First-principles data

Task: estimate the RPBE result for N_2O≡Si dangling bond near the Si(001)/Si4O5N2 interface (1.9 Å into the amorphous Si4O5N2 from interface 1, total charge 0, reaction: Si-H + H2S → Si-SH + H2) (remark: one path at one site in one model; an end point may not be fully relaxed; the products have a lower arrangement; not checked against measurements).
Answer: E_FS relative to isolated neutral passivated site + H2S(g) 0.86 eV